First-principles data

Formula	Symmetry	Functional	Remark	Energy of mixing from AuNi3Sn4 and AuCo3Sn4 in the P2/m structure [meV/atom]
Sn4Ni2CoAu	P2/m, no. 10	r2SCAN	doubtful: it includes the strain energy of another functional's geometry	-13.70